First-principles data

According to rev-vdW-DF2, the reaction Ni(Me-amd)2(g) + 15/2 O2(g) → Ni(s) + 4 CO2(g) + 4 HCN(g) + 7 H2O(g) (Me-amd: N,N'-dimethylacetamidinate) (remark: this method missed its lab check, putting depositions too far uphill) has an electronic reaction energy of -26.04 eV, a reaction free energy with each gas at 1 bar (200 °C) of -30.78 eV, a reaction free energy with each gas at 1 bar (300 °C) of -31.72 eV and a reaction free energy with each gas at 1 bar (400 °C) of -32.65 eV.
According to rev-vdW-DF2, the deposition of solid W from one WBr5(g) and 5 Zn(C2H5)2(g), releasing 5 Zn(C2H5)Br(g), 5 C2H4(g) and 5/2 H2(g) (remark: this method missed its lab check, putting depositions too far uphill) has an electronic reaction energy of -0.43 eV, a reaction free energy with each gas at 1 bar (200 °C) of -5.38 eV, a reaction free energy with each gas at 1 bar (300 °C) of -6.26 eV and a reaction free energy with each gas at 1 bar (400 °C) of -7.13 eV.
According to r2SCAN+rVV10//rev-vdW-DF2, the reaction MoO2(acac)2(g) + 3 Si2H6(g) → Mo(s) + 2 CH2CCHCCH(g) + 6 SiO(g) + 12 H2(g) (acac: acetylacetonate) (remark: this method missed its lab check, putting depositions too far uphill) has an electronic reaction energy of 19.05 eV, a reaction free energy with each gas at 1 bar (200 °C) of 7.15 eV, a reaction free energy with each gas at 1 bar (300 °C) of 5.00 eV and a reaction free energy with each gas at 1 bar (400 °C) of 2.84 eV.
At the optB88-vdW//rev-vdW-DF2 level, the reaction 2 MoOCl4(g) + Si2H6(g) → MoSi2(s) + MoO2Cl2(g) + 3 Cl2(g) + 3 H2(g) (remark: this method missed its lab check, putting depositions too far uphill) shows an electronic reaction energy of 4.98 eV, a reaction free energy with each gas at 1 bar (200 °C) of 2.67 eV, a reaction free energy with each gas at 1 bar (300 °C) of 2.23 eV and a reaction free energy with each gas at 1 bar (400 °C) of 1.79 eV.
At the r2SCAN+rVV10//rev-vdW-DF2 level, the reaction TiCpCl3(g) + 3 SiH4(g) → TiSi2(s) + CpH(g) + SiCl2(g) + 5 H2(g) + HCl(g) (remark: this method missed its lab check, putting depositions too far uphill) shows an electronic reaction energy of 3.24 eV, a reaction free energy with each gas at 1 bar (200 °C) of 0.79 eV, a reaction free energy with each gas at 1 bar (300 °C) of 0.32 eV and a reaction free energy with each gas at 1 bar (400 °C) of -0.16 eV.
According to RPBE//rev-vdW-DF2, the net reaction RhH(PF3)4 (gas) + 1/4 O2 (gas) ⟶ Rh (solid) + 4 PF3 (gas) + 1/2 H2O (gas) (remark: this method missed its lab check, putting depositions too far uphill) has an electronic reaction energy of 0.37 eV, a reaction free energy with each gas at 1 bar (200 °C) of -2.23 eV, a reaction free energy with each gas at 1 bar (300 °C) of -2.74 eV and a reaction free energy with each gas at 1 bar (400 °C) of -3.23 eV.
According to r2SCAN+rVV10//rev-vdW-DF2, the reaction Ir(C2H4)2(acac)(g) + 14 HCOOH(g) → Ir(s) + 23 CO(g) + 29/2 H2(g) + 7 H2O(g) (acac: acetylacetonate) (remark: this method missed its lab check, putting depositions too far uphill) has an electronic reaction energy of 27.45 eV, a reaction free energy with each gas at 1 bar (200 °C) of 3.41 eV, a reaction free energy with each gas at 1 bar (300 °C) of -0.71 eV and a reaction free energy with each gas at 1 bar (400 °C) of -4.85 eV.
According to rev-vdW-DF2, the reaction 1/2 Al(C2H5)3(g) + 1/2 [Cu(Me-amd)]2(g) → Cu(s) + 1/2 Al(Me-amd)(C2H5)2(g) + 1/2 HMe-amd(g) + 1/2 C2H4(g) (HMe-amd: N,N'-dimethylacetamidine, Me-amd: N,N'-dimethylacetamidinate) (remark: this method missed its lab check, putting depositions too far uphill) has an electronic reaction energy of -0.92 eV, a reaction free energy with each gas at 1 bar (200 °C) of -1.35 eV, a reaction free energy with each gas at 1 bar (300 °C) of -1.44 eV and a reaction free energy with each gas at 1 bar (400 °C) of -1.52 eV.
At the RPBE//rev-vdW-DF2 level, the reaction Ru(PhEt)(chd)(g) + 16 H2O(g) → Ru(s) + C6H6(g) + 8 CO2(g) + 22 H2(g) (PhEt: ethylbenzene, chd: 1,3-cyclohexadiene) (remark: this method missed its lab check, putting depositions too far uphill) shows an electronic reaction energy of 6.28 eV, a reaction free energy with each gas at 1 bar (200 °C) of -5.03 eV, a reaction free energy with each gas at 1 bar (300 °C) of -6.57 eV and a reaction free energy with each gas at 1 bar (400 °C) of -8.16 eV.